Simulation summary

Within DFT-LDA, Na6OTe2 (Fm-3m) is found to have a formation energy of -1.03 eV/atom. Within r2SCAN meta-GGA, Zr2InN MAX phase (-1.5% biaxial strain in the (0001) plane) (remark: without LO-TO splitting) is found to have a highest zone-center phonon of 525 cm-1. Within RPA@r2SCAN, Ba2TiSnO6 (No. 225) (remark: doubtful: the cell and its end members may not have kept one structure) is found to have an energy of mixing from BaSnO3 and BaTiO3 in the Pm-3m structure of -10.34 meV/atom. Pt3Ni2Au (No. 123) (at 5 GPa) was studied in AM05, where its density of states within about 0.2 eV of the Fermi level equals 1.297 states/eV per atom, its spin polarisation near the Fermi level equals -34.41 % and its largest spin moment on one atom equals 0.659 μB. PtMoTe4 (No. 187) was studied in HSE06 hybrid DFT, where its density of states within about 0.2 eV of the Fermi level equals 0.353 states/eV per atom. Within HSE06 hybrid DFT, Y3PdCu2 (No. 123) is found to have a volume of 21.4 Å³/atom. Within r2SCAN meta-GGA, In3Se (No. 166) is found to have a formation energy of -0.28 eV/atom. Within r2SCAN meta-GGA, Ti5Au (No. 65) is found to have a lowest optical phonon at the zone centre (negative if imaginary) of 96.43 cm⁻¹.